Simulation summary

We ran r2SCAN+rVV10 on IrY4Te2S (P2/m, #10) and found that its absorptive part ε2 of the interband dielectric function averaged from 800 to 2500 nm is 13.
When NiMoWP3 (C2/m, #12) is calculated with DFT (r2SCAN), the absorptive part ε2 of the interband dielectric function averaged from 800 to 2500 nm is 35.
When PtNi3Si4 (P2_1/m, #11) is calculated with DFT (r2SCAN), the absorptive part ε2 of the interband dielectric function averaged from 800 to 2500 nm is 19.
When CsCl-type PdZr is calculated with DFT (r2SCAN), the absorptive part ε2 of the interband dielectric function averaged from 800 to 2500 nm is 25.
When Sc2Pt3Si5 (Cmc21) is calculated with DFT (r2SCAN), the absorptive part ε2 of the interband dielectric function averaged from 800 to 2500 nm is 25.
We ran DFT (r2SCAN) on Hf2MoAl (P4/mmm) and found that its absorptive part ε2 of the interband dielectric function averaged from 800 to 2500 nm is 24.
When RhCoLa2N (P4/mmm, #123) is calculated with DFT (r2SCAN), the absorptive part ε2 of the interband dielectric function averaged from 800 to 2500 nm is 31.
When ZrPd5 (Cmmm) is calculated with DFT (r2SCAN), the absorptive part ε2 of the interband dielectric function averaged from 800 to 2500 nm is 33.
We ran DFT (r2SCAN) on InZn3Zr12 (P4/mmm, #123) and found that its absorptive part ε2 of the interband dielectric function averaged from 800 to 2500 nm is 51.
We ran DFT (r2SCAN) on Ga3ScLa (Cmcm, #63) and found that its absorptive part ε2 of the interband dielectric function averaged from 800 to 2500 nm is 28.
We ran DFT (r2SCAN) on PtNiY2C (P4/mmm, #123) and found that its absorptive part ε2 of the interband dielectric function averaged from 800 to 2500 nm is 18.
We ran DFT (r2SCAN) on Ru2NiCeB2 (Cmmm, #65) and found that its absorptive part ε2 of the interband dielectric function averaged from 800 to 2500 nm is 33.
When ZrTi2AgN (P4/mmm) is calculated with DFT (r2SCAN), the absorptive part ε2 of the interband dielectric function averaged from 800 to 2500 nm is 29.
We ran DFT (r2SCAN) on Ir2RhNb3 (P4/mmm, #123) and found that its absorptive part ε2 of the interband dielectric function averaged from 800 to 2500 nm is 21.
When Ca4RhAg (P4/mmm) is calculated with DFT (r2SCAN), the absorptive part ε2 of the interband dielectric function averaged from 800 to 2500 nm is 31.
When Cu4Ta5Si4 (I4/m, #87) is calculated with DFT (r2SCAN), the absorptive part ε2 of the interband dielectric function averaged from 800 to 2500 nm is 36.